{"compound": "LiSr4Ta2NbO12", "space_group": "I4/mmm", "method": "PBEsol", "remark": "doubtful: the cell and its end members may not have kept one structure", "mixing enthalpy with respect to Im-3m LiSr4Ta3O12 and Im-3m LiSr4Nb3O12 [meV atom⁻¹]": -0.283}